compound & case & theory & remark & base-10 logarithm of the uptake rate on W(110) relative to Si3N4 at 250 °C & base-10 logarithm of the uptake rate on W(110) relative to Si3N4 at 400 °C & base-10 logarithm of the uptake rate on W(110) relative to Si3N4 at 550 °C \\
\hline
pristine W(110) compared with an amorphous Si3N4 surface carrying 4.3 NH2 and 4.3 NH groups per nm² & initial uptake of MoOF4 after the inhibitor acetylacetone (enol) (100 Pa; a layer with a one-molecule gap in each cell wherever it stays), precursor pressure of 10 Pa & transition-state theory on rev-vdW-DF2//r2SCAN+rVV10 (no better than guessing on published processes) & this method missed its lab check on sticking probabilities; first steps on ideal surfaces, not a film's selectivity; one patch of a glass that a learned potential made; the slab has a lower form; this approach missed its lab check on selectivity; uptake on W(110) may be too high & 0.0 & 0.1 & 0.2 \\